First-principles data

With rev-vdW-DF2//r2SCAN+rVV10, we obtain for HCl adsorption on hydroxylated hexagonal La₂O₃(0001), OH coverage 10.0 nm⁻² (molecularly adsorbed at 0.83 per nm²) (remark: not checked against measurements; one of several forms of this termination; the surface is metastable, as it has a lower form; at best metastable, as a reacted form is lower in r2SCAN+rVV10) an adsorption energy (negative if bound) of -0.16 eV.

With HSE06//r2SCAN+rVV10, we obtain for a rearranged form of bare β-Ga2O3(010), after replacing 7.3 O per nm² by S (surface area of 1.37 nm² per cell) (remark: a rebuilt layer, which a real surface needn't reach) a shift of the vacuum level from the unmodified surface (against the potential deep in the slab) of -0.66 eV.

With scalar-relativistic PBE0, we obtain for a neutral I atom interacting with a neutral Tl atom in vacuum (head-on approach along the lowest potential curve found, at the stated c.m. energy) (remark: not checked against measurements; lacks spin-orbit coupling, which matters here) a distance of closest approach (at 1 eV) of 2.104 Å, a distance of closest approach (at 3 eV) of 2.018 Å, a distance of closest approach (at 10 eV) of 1.834 Å, a distance of closest approach (at 30 eV) of 1.594 Å and a distance of closest approach (at 100 eV) of 1.303 Å.

With PBE0-D3(BJ) on r2SCAN+rVV10 geometries, we obtain for the reaction Si-O + NH3 → Si-NH2 + H-O of one molecule with one Si-O bond in organosilicate glass (SiCOH) with one methyl group to three Si (modelled as Si30C10O55H30) (at one 1.62 Å bond picked as typical, with the attacked Si bonded to 4 O, and the leaving O to 2 Si at an angle of 137° to the bond) (remark: the same calculation in r2SCAN+rVV10 missed its lab check on reaction energies; the glass is a bond-switching model) a reaction energy (from the free gas and the empty glass, negative if favourable) of 1.24 eV.

Calculations on the reaction O-H* + Hf(NMe2)4 → O-Hf(NMe2)3* + HNMe2 (Hf(NMe2)4 = tetrakis(dimethylamido)hafnium) at a full inhibitor layer of iodoethane (bound by EtI → C2H5* + I*; 1.7 per nm²), less one molecule per cell, on amorphous HfO2 with 6.7 OH per nm² (1.19 nm² cell, gas at 10 Pa) with transition-state theory on rev-vdW-DF2//r2SCAN+rVV10 (remark: not checked against measurements; one patch of a glass that a learned potential made; other bonds change too; with estimated vibrations) yield a Arrhenius activation energy of the reaction from the adsorbed state (250 °C) of 0.42 eV, a log10 of the rate constant of the reaction from the adsorbed state in s⁻¹ (250 °C) of 9.0, a log10 of the reverse rate constant in s⁻¹ (250 °C) of 5.8 and a log10 of the reaction probability per collision (250 °C) of -3.4.

With RPBE ΔSCF on r2SCAN+rVV10 geometries, we obtain for a C atom (bonded to O and 2 C, and to O of the surface) of intact adsorbed hexafluoroacetylacetone (enol) on Ir(111)-(2×2) with 0.25 ML of O in fcc sites (surface coverage 0.98 nm⁻²) (remark: not checked against measurements; a bond of the surface opens) a core-level C 1s binding-energy shift (relative to C bonded to O and 2 C in gaseous Hhfac, 1.31, 1.36 and 1.52 Å from its heavy neighbours, after adding the adsorbate-free surface's work function) of -1.09 eV.

Calculations on diffusion of the pair of substitutional Ge and a vacancy on Si sites along the Σ7 (321)[-111] symmetric tilt grain boundary in diamond-cubic Si (charge state 0) with DD-PBE0 (remark: not checked against measurements) yield a segregation energy from the same defect in bulk Si (negative if bound) of -2.96 eV.

Calculations on H₃PO₄-mediated Si–O bond scission in the SiO₂ model cluster Si(OSiH₃)₂F-OSiH₃ in water (extra explicit waters: 3, etchant: 1 M, mechanism: associative, path: alternative to the lowest found) with r2SCAN-D4/SMD//B3LYP-D4 (remark: this method missed its lab check) yield a Gibbs energy barrier at 25 °C (largest rise from the reactants or any minimum reached first) of 52.9 kJ/mol.

Calculations on NiSb3 (Im-3) (r2SCAN structure) with r2SCAN+SOC + Boltzmann transport with a constant mean free path (remark: the same calculation in r2SCAN missed its lab check) yield an ordinary weak-field Hall coefficient at 295 K (negative if electron-like) of -7.80 ×10⁻¹⁰ m³/C.

Calculations on the reaction MoF6 → MoF5* + F* at a full inhibitor layer of butylphosphonic acid (bound by BuPO3H2 + OH* → PC4H10O3* + H2O; 3.4 per nm²), less one molecule per cell, on amorphous SiO2 with 4.1 OH per nm² (1.45 nm² cell, gas at 10 Pa) with transition-state theory on rev-vdW-DF2//r2SCAN+rVV10 (remark: not checked against measurements; an unconfirmed saddle; one patch of a glass that a learned potential made; the slab has a lower form; with estimated vibrations) yield a log10 of the rate constant of the reaction from the adsorbed state in s⁻¹ (400 °C) of 1.4.

Calculations on a short-circuited TiN(111)/AlN(0001)/TiN(111) capacitor with a wurtzite film and Ti-terminated electrodes (MFM stack with abrupt interfaces, single-domain FE of 10 cation layers, rock-salt-phase TiN strained to the FE lattice) with LDA on r2SCAN+rVV10 geometries (remark: the same calculation in r2SCAN+rVV10 missed its lab check; sensitive to spin; includes any change in the interface's bonding) yield a change in the electron barrier on polarization switching (pointing away from the electrode minus toward it) of -0.29 eV.

With ωB97M-V/SMD//B3LYP-D4, we obtain for the aqueous cleavage of the Si-Si bond of SiH3-SiH3 (a cluster model of silicon) by water (helped by F⁻) (extra explicit H2O: 3, etchant: 1 mol/L, pathway: direct, no adduct) (remark: this method missed its lab check) an electronic energy of the reactant complex relative to the separated reactants of -22.1 kJ/mol, an electronic energy of the intermediate relative to the separated reactants (with the bond broken and a new group on the center) of 44.7 kJ/mol, an electronic energy of the second transition state relative to the separated reactants (3 H transfers) of 55.4 kJ/mol and an electronic energy of the product complex relative to the separated reactants of -98.0 kJ/mol.